DFT results

DFT-r2SCAN predicts that La-doped wurtzite Al0.67Sc0.33N with La on 2.08% of cation sites (stress-free, one quasi-random Al31Sc16LaN48 cell, uniform polarization reversal through the layered hexagonal structure) (remark: the same calculation in r2SCAN+rVV10 missed its lab check; real films switch at far lower fields) has a theoretical intrinsic coercivity from the steepest slope of the polarization-reversal path, forward of 15.4 MV/cm and an intrinsic Ec from the steepest slope of the path (backward) of 15.7 MV/cm.

DFT-r2SCAN gives wurtzite GaN co-doped with Zn (16.7% of cation sites) and Hf (16.7% of cation sites) (stress-free, one quasi-random Ga32Zn8Hf8N48 cell, uniform polarization reversal through the layered hexagonal structure) (remark: the same calculation in r2SCAN+rVV10 missed its lab check; real films switch at far lower fields) a theoretical intrinsic coercivity from the steepest slope of the polarization-reversal path, forward of 24.4 MV/cm and an intrinsic Ec from the steepest slope of the path (backward) of 25.6 MV/cm.

r²SCAN+rVV10 predicts that polar orthorhombic (Pca21) HfO2 with Ti on 6.25% of the cation sites ((111) film at +1% biaxial strain, one quasi-random Hf30Ti2O64 cell, uniform polarization reversal through the tetragonal structure) (remark: this method missed its lab check; the tetragonal structure is distorted; real films switch at far lower fields) has a theoretical intrinsic coercivity from the steepest slope of the polarization-reversal path, forward of 14.1 MV/cm and an intrinsic Ec from the steepest slope of the path (backward) of 20.6 MV/cm.

DFT-PBEsol gives Y-doped, O-deficient Pca2_1 Hf0.5Zr0.5O2 with Y on 6.25% of cation sites and O vacancies on 1.56% (charge-compensating) plus 1.56% (uncompensated) of the O sites (stress-free, one quasi-random Hf15Zr15Y2O62 cell, uniform polarization reversal through the tetragonal structure) (remark: the same calculation in r2SCAN+rVV10 missed its lab check; real films switch at far lower fields) a theoretical intrinsic coercivity from the steepest slope of the polarization-reversal path, forward of 9.4 MV/cm and an intrinsic Ec from the steepest slope of the path (backward) of 7.2 MV/cm.

r²SCAN+rVV10 predicts that polar orthorhombic (Pca21) HfO2 with La on 6.25% of the cation sites, Ce on 3.12% of the cation sites and compensating vacancies on 1.56% of the O sites (stress-free, one quasi-random Hf29La2CeO63 cell, uniform polarization reversal through the tetragonal structure) (remark: this method missed its lab check; the tetragonal structure is distorted; real films switch at far lower fields) has a theoretical intrinsic coercivity from the steepest slope of the polarization-reversal path, forward of 22.8 MV/cm and an intrinsic Ec from the steepest slope of the path (backward) of 10.6 MV/cm.

DFT-r2SCAN predicts that Ga-doped wurtzite AlN with Ga on 8.33% of cation sites (stress-free, one quasi-random Al44Ga4N48 cell, uniform polarization reversal through the layered hexagonal structure) (remark: the same calculation in r2SCAN+rVV10 missed its lab check; real films switch at far lower fields) has a theoretical intrinsic coercivity from the steepest slope of the polarization-reversal path, forward of 35.0 MV/cm and an intrinsic Ec from the steepest slope of the path (backward) of 34.8 MV/cm.

DFT-r2SCAN predicts that Sc-doped wurtzite AlN with Sc on 50% of cation sites (stress-free, one quasi-random Al24Sc24N48 cell, uniform polarization reversal through the layered hexagonal structure) (remark: the same calculation in r2SCAN+rVV10 missed its lab check; real films switch at far lower fields) has a theoretical intrinsic coercivity from the steepest slope of the polarization-reversal path, forward of 4.8 MV/cm and an intrinsic Ec from the steepest slope of the path (backward) of 4.1 MV/cm.

DFT (LDA) gives the polar Pca2₁ phase of Hf0.5Zr0.5O2 doped with N on 3.12% of anion sites and compensated by vacancies on 1.56% of O sites (stress-free, one quasi-random Hf16Zr16O61N2 cell, uniform polarization reversal through the tetragonal structure) (remark: the same calculation in r2SCAN+rVV10 missed its lab check; real films switch at far lower fields) a theoretical intrinsic coercivity from the steepest slope of the polarization-reversal path, forward of 12.0 MV/cm and an intrinsic Ec from the steepest slope of the path (backward) of 8.7 MV/cm.

DFT-PBEsol predicts that polar orthorhombic (Pca21) Hf0.5Zr0.5O2 with Ga on 18.8% of the cation sites and compensating vacancies on 4.69% of the O sites (stress-free, one quasi-random Hf13Zr13Ga6O61 cell, uniform polarization reversal with oxygen crossing the cation planes, through Pbcm) (remark: the same calculation in r2SCAN+rVV10 missed its lab check; real films switch at far lower fields) has a theoretical intrinsic coercivity from the steepest slope of the polarization-reversal path, forward of 15.5 MV/cm and an intrinsic Ec from the steepest slope of the path (backward) of 17.7 MV/cm.

DFT-r2SCAN predicts that polar orthorhombic (Pca21) HfO2 with Sn on 6.25% of the cation sites (stress-free, one quasi-random Hf30Sn2O64 cell, uniform polarization reversal with the polar and spacer layers swapping roles) (remark: the same calculation in r2SCAN+rVV10 missed its lab check; real films switch at far lower fields) has a theoretical intrinsic coercivity from the steepest slope of the polarization-reversal path, forward of 18.3 MV/cm and an intrinsic Ec from the steepest slope of the path (backward) of 18.4 MV/cm.

DFT-r2SCAN gives polar orthorhombic (Pca21) Hf0.5Zr0.5O2 with Ti on 6.25% of the cation sites ((001) film at -1% biaxial strain, one quasi-random Hf15Zr15Ti2O64 cell, uniform polarization reversal with the polar and spacer layers swapping roles) (remark: the same calculation in r2SCAN+rVV10 missed its lab check; real films switch at far lower fields) a theoretical intrinsic coercivity from the steepest slope of the polarization-reversal path, forward of 14.0 MV/cm and an intrinsic Ec from the steepest slope of the path (backward) of 14.0 MV/cm.

DFT-r2SCAN gives Pca2₁ ZrO2 with Ge on 12.5% of cation sites, the dopants filling neighbouring cation planes one after another along a (stress-free, Zr28Ge4O64 cell, uniform polarization reversal with the polar and spacer layers swapping roles) (remark: the same calculation in r2SCAN+rVV10 missed its lab check; real films switch at far lower fields) a theoretical intrinsic coercivity from the steepest slope of the polarization-reversal path, forward of 7.2 MV/cm and an intrinsic Ec from the steepest slope of the path (backward) of 7.8 MV/cm.

r²SCAN+rVV10 predicts that Sc-doped wurtzite GaN with Sc on 20.8% of cation sites (stress-free, one quasi-random Ga38Sc10N48 cell, uniform polarization reversal through the layered hexagonal structure) (remark: this method missed its lab check; real films switch at far lower fields) has a theoretical intrinsic coercivity from the steepest slope of the polarization-reversal path, forward of 28.9 MV/cm and an intrinsic Ec from the steepest slope of the path (backward) of 28.9 MV/cm.

DFT (LDA) gives wurtzite GaN with Be on 4.17% of the cation sites and O on 4.17% of the anion sites (stress-free, one quasi-random Ga46Be2N46O2 cell, uniform polarization reversal through the layered hexagonal structure) (remark: the same calculation in r2SCAN+rVV10 missed its lab check; real films switch at far lower fields) a theoretical intrinsic coercivity from the steepest slope of the polarization-reversal path, forward of 38.0 MV/cm and an intrinsic Ec from the steepest slope of the path (backward) of 37.9 MV/cm.

r²SCAN+rVV10 gives Mg-doped wurtzite ZnO with Mg on 33.3% of cation sites ((0001) film at +1% biaxial strain, one quasi-random Zn32Mg16O48 cell, uniform polarization reversal through the layered hexagonal structure) (remark: this method missed its lab check; real films switch at far lower fields) a theoretical intrinsic coercivity from the steepest slope of the polarization-reversal path, forward of 18.7 MV/cm and an intrinsic Ec from the steepest slope of the path (backward) of 18.8 MV/cm.

DFT-PBEsol predicts that Sc-doped wurtzite AlN with Sc on 33.3% of cation sites ((0001) film at +3% biaxial strain, one quasi-random Al32Sc16N48 cell, uniform polarization reversal through the layered hexagonal structure) (remark: the same calculation in r2SCAN+rVV10 missed its lab check; real films switch at far lower fields) has a theoretical intrinsic coercivity from the steepest slope of the polarization-reversal path, forward of 5.5 MV/cm and an intrinsic Ec from the steepest slope of the path (backward) of 5.4 MV/cm.

DFT-PBEsol gives wurtzite GaN co-doped with Zn (12.5% of cation sites) and Zr (12.5% of cation sites) (stress-free, one quasi-random Ga36Zn6Zr6N48 cell, uniform polarization reversal through the layered hexagonal structure) (remark: the same calculation in r2SCAN+rVV10 missed its lab check; real films switch at far lower fields) a theoretical intrinsic coercivity from the steepest slope of the polarization-reversal path, forward of 24.1 MV/cm and an intrinsic Ec from the steepest slope of the path (backward) of 25.6 MV/cm.

DFT-PBEsol gives polar orthorhombic (Pca21) ZrO2 with Y on 6.25% of the cation sites and compensating vacancies on 1.56% of the O sites ((111) film at +1% biaxial strain, one quasi-random Zr30Y2O63 cell, uniform polarization reversal through the tetragonal structure) (remark: the same calculation in r2SCAN+rVV10 missed its lab check; real films switch at far lower fields) a theoretical intrinsic coercivity from the steepest slope of the polarization-reversal path, forward of 6.7 MV/cm and an intrinsic Ec from the steepest slope of the path (backward) of 5.4 MV/cm.

DFT-r2SCAN predicts that polar orthorhombic (Pca21) HfO2 with Ce on 6.25% of the cation sites ((111) film at -1% biaxial strain, one quasi-random Hf30Ce2O64 cell, uniform polarization reversal through the tetragonal structure) (remark: the same calculation in r2SCAN+rVV10 missed its lab check; real films switch at far lower fields) has a theoretical intrinsic coercivity from the steepest slope of the polarization-reversal path, forward of 15.0 MV/cm and an intrinsic Ec from the steepest slope of the path (backward) of 15.3 MV/cm.

DFT-PBEsol predicts that polar orthorhombic (Pca21) HfO2 with Zr on 25% of the cation sites (stress-free, one quasi-random Hf24Zr8O64 cell, uniform polarization reversal with the polar and spacer layers swapping roles) (remark: the same calculation in r2SCAN+rVV10 missed its lab check; another path to the same state is lower; real films switch at far lower fields) has a theoretical intrinsic coercivity from the steepest slope of the polarization-reversal path, forward of 16.9 MV/cm and an intrinsic Ec from the steepest slope of the path (backward) of 16.9 MV/cm.

DFT-PBEsol gives Pca2₁ HfO2 with Ce on 12.5% of cation sites, the dopants filling neighbouring cation planes one after another along a (stress-free, Hf28Ce4O64 cell, uniform polarization reversal through the tetragonal structure) (remark: the same calculation in r2SCAN+rVV10 missed its lab check; the tetragonal structure is no minimum here, so the path may pass by others; real films switch at far lower fields) a theoretical intrinsic coercivity from the steepest slope of the polarization-reversal path, forward of 13.3 MV/cm and an intrinsic Ec from the steepest slope of the path (backward) of 13.4 MV/cm.

r²SCAN+rVV10 predicts that B-doped wurtzite GaN with B on 16.7% of cation sites ((0001) film at -3% biaxial strain, one quasi-random Ga40B8N48 cell, uniform polarization reversal through the layered hexagonal structure) (remark: this method missed its lab check; real films switch at far lower fields) has a theoretical intrinsic coercivity from the steepest slope of the polarization-reversal path, forward of 47.9 MV/cm and an intrinsic Ec from the steepest slope of the path (backward) of 46.1 MV/cm.